{"formula": "ZrTe3", "sg": "P21/m", "case": "sheet, 1 layer", "xc": "DFT-LDA", "calculated bandgap energy [eV]": 0.0, "lab value": "bulk ZrTe3 (monoclinic, P21/m): band gap 0 eV (a metal, no gap)"}
{"formula": "ordered ReS₀.₅Se₁.₅", "sg": "P1̄", "xc": "DFT-LDA", "calculated bandgap energy [eV]": 1.1}
{"formula": "Y₃PdZn₂", "sg": "P4/mmm", "xc": "HSE", "calculated bandgap energy [eV]": 0.0}
{"formula": "CaMgO₄", "sg": "P2₁/c", "xc": "DD-PBE0", "calculated bandgap energy [eV]": 7.3}
{"formula": "ordered Si₀.₅Ge₀.₅", "sg": "Fmmm", "case": "(001)-oriented surface, hydrogen-terminated film, 14.6 Å thick", "xc": "BEEF-vdW", "calculated bandgap energy [eV]": 0.6, "lab value": "Si0.5Ge0.5 (alloy, amorphous): optical gap 1.45 eV (film, hydrogenated a-Si,Ge:H, about 50 at.% Ge, glow discharge, Tauc plot)"}
{"formula": "ordered PtS₀.₇₅Se₁.₂₅", "sg": "Cm", "case": "free-standing 2D crystal, thickness 1 layer", "xc": "optB88-vdW", "calculated bandgap energy [eV]": 1.5}
{"formula": "La2PdNiSb2", "sg": "P-6m2", "xc": "HSE", "calculated bandgap energy [eV]": 0.0}
{"formula": "Sr2RhZn", "sg": "R3m", "case": "(11-20) surface, 6.5 Å film", "xc": "HSE12s", "calculated bandgap energy [eV]": 0.0}
{"formula": "Ca₅MgTe₆", "sg": "C2/m", "xc": "PBE0", "calculated bandgap energy [eV]": 3.1}
{"formula": "Nb₂CoSi₂", "sg": "C2/m", "case": "(010)-oriented surface, t_film = 5.5 Å", "xc": "r²SCAN", "calculated bandgap energy [eV]": 0.0}
{"formula": "HfTeSe₄", "sg": "C2/m", "case": "free-standing 2D crystal, number of layers: 3", "xc": "r2SCAN+D3(BJ)", "calculated bandgap energy [eV]": 0.9}
{"formula": "In2GaPSb2", "sg": "I-4m2", "case": "(100) surface, 8.7 Å film", "xc": "HISS", "calculated bandgap energy [eV]": 1.4}
{"formula": "BaCuO₂", "sg": "P4/mmm", "xc": "HSE", "calculated bandgap energy [eV]": 0.0}
{"formula": "Pd₂Se₃", "sg": "Cmcm", "xc": "HSE06+D3", "calculated bandgap energy [eV]": 1.0}
{"formula": "Ca2LaYIr2Zn2", "sg": "C2", "xc": "HSE", "calculated bandgap energy [eV]": 0.0}
{"formula": "CaAu₂In₂", "case": "thin (100)-oriented layer, approximately 9 Å thick, indexed in the unit cell of the ordered structure", "xc": "HSE", "calculated bandgap energy [eV]": 0.0}
{"formula": "Hf₃S₄Te₂", "sg": "C2/m", "xc": "HSE06+D3(BJ)", "calculated bandgap energy [eV]": 0.0}
{"formula": "MnRhCl₆", "sg": "C2", "case": "free-standing 2D crystal, thickness 1 layer", "xc": "DFT-LDA", "calculated bandgap energy [eV]": 0.2}
{"formula": "TiW₂CrN₂", "sg": "P4mm", "xc": "HSE", "calculated bandgap energy [eV]": 0.0}
{"formula": "Sr₂AsI", "case": "thin (112̄0)-oriented layer, approximately 9 Å thick, indexed in the unit cell of the ordered structure", "xc": "HSE", "calculated bandgap energy [eV]": 1.7}
{"formula": "VNi2Zn", "sg": "Cmmm", "xc": "HSE", "calculated bandgap energy [eV]": 0.0}
{"formula": "Fe₄NiGa₂", "sg": "C2/m", "xc": "PBEsol+DMFT", "calculated bandgap energy [eV]": 0.0}
{"formula": "V₄GeSiN₂", "sg": "P6̄m2", "case": "(112̄0)-oriented surface, t_film = 4.4 Å", "xc": "GGA-PBEsol", "calculated bandgap energy [eV]": 0.0}
{"formula": "MoTe2", "sg": "P-6m2", "xc": "GGA-PBEsol", "calculated bandgap energy [eV]": 1.0, "lab value": "MoTe2 (2H): band gap 1.0 eV (approximate value)"}
{"formula": "RbK2SnSb3", "sg": "Cm", "case": "(010) surface, 10.8 Å film", "xc": "HISS+SOC", "calculated bandgap energy [eV]": 0.0}
{"formula": "Ba₂CrF₆", "sg": "Cmce", "xc": "HSE", "calculated bandgap energy [eV]": 4.1}
{"formula": "Au₈In", "sg": "C2/m", "case": "(100)-oriented surface, t_film = 8.6 Å", "xc": "HSE", "calculated bandgap energy [eV]": 0.0}
{"formula": "TbPtP", "sg": "P6̄m2", "xc": "PBEsol+SOC", "calculated bandgap energy [eV]": 0.0}
{"formula": "ordered In₀.₂₅Ga₀.₇₅", "case": "thin (100)-oriented layer, ~8 Å thick ({110} of the parent tetragonal lattice), outermost Ga replaced by Zn", "xc": "HSE", "calculated bandgap energy [eV]": 0.0}
{"formula": "Mo₂CrRuN₄", "sg": "P3m1", "case": "(112̄0)-oriented surface, t_film = 7.0 Å", "xc": "HSE", "calculated bandgap energy [eV]": 0.0}
{"formula": "HfZrSe₂H₄", "sg": "Pm", "xc": "evGW0@r2SCAN", "calculated bandgap energy [eV]": 1.3}
{"formula": "TiNbAl₂", "sg": "P4/mmm", "xc": "HISS", "calculated bandgap energy [eV]": 0.0}